{"formula": "HfBr4/H(1 ML, fcc)/Co(0001)", "case": "molecular adsorbate, areal density 1.19 nm⁻²", "xc": "rev-vdW-DF2", "remark": "not checked against measurements", "energy of adsorption, negative when adsorption is favorable [eV]": -0.48}
{"formula": "adsorbed C2H2 on alpha-quartz SiO2(0001), 9.7 geminal SiOH/nm²", "case": "molecular adsorbate, areal density 0.70 nm⁻²", "xc": "rev-vdW-DF2//r2SCAN+rVV10", "remark": "the same calculation in r2SCAN+rVV10 missed its lab check", "energy of adsorption, negative when adsorption is favorable [eV]": -0.20}
{"formula": "InMe3 adsorbed on Si(111), with one Cl on each top Si atom", "case": "molecular adsorbate, areal density 0.87 nm⁻²", "xc": "ωB97M-V//r2SCAN+rVV10", "remark": "not checked against measurements; at best metastable, as a reacted form is lower in r2SCAN+rVV10", "energy of adsorption, negative when adsorption is favorable [eV]": -0.48}
{"formula": "(3-aminopropyl)triethoxysilane adsorbed on Mo(110), with half a layer of O in threefold hollows (2×1)", "case": "molecular adsorbate, areal density 0.55 nm⁻²", "xc": "r2SCAN+rVV10", "remark": "not checked against measurements", "energy of adsorption, negative when adsorption is favorable [eV]": -2.24}
{"formula": "acetic acid adsorbed on fluorinated monoclinic HfO2(001), with 7.6 bridging F per nm²", "case": "coverage 0.95 per nm², intact", "xc": "r2SCAN+rVV10", "remark": "not checked against measurements; one of several forms of this termination; the surface is metastable, as it has a lower form", "energy of adsorption, negative when adsorption is favorable [eV]": -1.71}
{"formula": "HCHO on Ir(211)", "xc": "optB88-vdW//rev-vdW-DF2", "remark": "the same calculation in rev-vdW-DF2 missed its lab check", "E_ad (negative = bound) [eV]": -1.75, "formation energy w.r.t. CH4(g) + H2O(g) + H2(g) [eV]": 0.51}
{"formula": "adsorbed BCl3 on amorphous Al2O3 at an OH coverage of 7.2 groups per nm²", "case": "molecular adsorbate, areal density 0.90 nm⁻²", "xc": "RPA@PBEsol//r2SCAN+rVV10", "remark": "not checked against measurements; one small patch, and a learned potential made the glass; the surface is metastable, as it has a lower form; a bond of the surface opens", "energy of adsorption, negative when adsorption is favorable [eV]": -1.64}
{"formula": "SiHMe3 adsorbed on Ru(0001), with a quarter layer of O in hcp hollows (2×2)", "case": "molecular adsorbate, areal density 0.99 nm⁻²", "xc": "rev-vdW-DF2", "remark": "not checked against measurements; at best metastable, as a reacted form is lower in r2SCAN+rVV10", "energy of adsorption, negative when adsorption is favorable [eV]": -1.20}
{"formula": "SiMe3Cl adsorbed on Si0.5Ge0.5(100)-(2×1), with one H on each dimer atom", "case": "molecular adsorbate, areal density 0.82 nm⁻²", "xc": "HSE06-D3//r2SCAN+rVV10", "remark": "not checked against measurements; one random arrangement of the alloy", "energy of adsorption, negative when adsorption is favorable [eV]": -0.45}
{"formula": "Si(OEt)4 adsorbed on bare NiAl(110)", "case": "molecular adsorbate, areal density 1.08 nm⁻²", "xc": "rev-vdW-DF2", "remark": "the same calculation in r2SCAN+rVV10 missed its lab check; partly dissociated, with a bond stretched by over 18%", "energy of adsorption, negative when adsorption is favorable [eV]": -1.50}
{"formula": "adsorbed F atom on RhAl(110) with mixed Al–Rh termination", "xc": "RPBE//rev-vdW-DF2", "remark": "the same calculation in rev-vdW-DF2 missed its lab check", "E_ad (negative = bound) [eV]": -4.29, "formation energy referenced to gas-phase HF and H2 [eV]": -0.61}
{"formula": "SiF4 adsorbed on amorphous Si3N4 with 4.3 NH2 and 4.3 NH per nm²", "case": "coverage 0.86 per nm², intact", "xc": "RPBE-D3//r2SCAN+rVV10", "remark": "not checked against measurements; one small patch, and a learned potential made the glass; the surface is metastable, as it has a lower form; at best metastable, as a reacted form is lower in r2SCAN+rVV10", "energy of adsorption, negative when adsorption is favorable [eV]": -0.77}
{"formula": "AlI adsorbed on Al-terminated Al3Ta(110)", "xc": "rev-vdW-DF2", "remark": "this method missed its lab check; the surface itself rearranges; some starts fell apart, so it may be short-lived", "E_ad (negative = bound) [eV]": -1.70, "formation energy relative to Al(s), HI(g) and H2(g) [eV]": -1.20}
{"formula": "CoCp(CO)2 adsorbed on bare TiN(100)", "case": "molecular adsorbate, areal density 0.86 nm⁻²", "xc": "r2SCAN+rVV10", "remark": "this method missed its lab check; partly dissociated, with a bond stretched by over 18%", "energy of adsorption, negative when adsorption is favorable [eV]": -1.81}
{"formula": "ClF3 on hydroxylated wz-ZnO(10-10) (3.0 terminal OH, 3.0 bridging OH, 3.0 H2O per nm²)", "case": "molecular adsorbate, areal density 0.75 nm⁻²", "xc": "rev-vdW-DF2//r2SCAN+rVV10", "remark": "not checked against measurements; partly dissociated, with a bond stretched by over 18%; at best metastable, as a reacted form is lower in r2SCAN+rVV10; a bond of the surface opens", "energy of adsorption, negative when adsorption is favorable [eV]": -1.11}
{"formula": "NH(ads) on bare monoclinic-phase ZrO2(-111)", "case": "molecular adsorbate, areal density 0.75 nm⁻²", "xc": "ωB97M-V//r2SCAN+rVV10", "remark": "not checked against measurements", "energy of adsorption, negative when adsorption is favorable [eV]": -2.47}
{"formula": "ZrCp(NMe2)3 adsorbed on bare anatase TiO2(101)", "case": "molecular adsorbate, areal density 0.52 nm⁻²", "xc": "r2SCAN+rVV10", "remark": "not checked against measurements", "energy of adsorption, negative when adsorption is favorable [eV]": -1.80}
{"formula": "N,N'-dimethylacetamidine adsorbed on bare Cu(111)", "case": "molecular adsorbate, areal density 1.14 nm⁻²", "xc": "rev-vdW-DF2", "remark": "the same calculation in r2SCAN+rVV10 missed its lab check", "energy of adsorption, negative when adsorption is favorable [eV]": -1.00}